| formula | space group | theory | bulk modulus [GPa] |
|---|---|---|---|
| Y$_{2}$AuPd$_{3}$ | #99 | DFT-HSE06 | 103 |